Calculated properties

GGA-PBEsol gives the Al$_3$FeMn$_2$ (110) surface (P4/mmm) (8.0-Å-thick slab) a net magnetic moment μ of 0.99 μ_B/atom.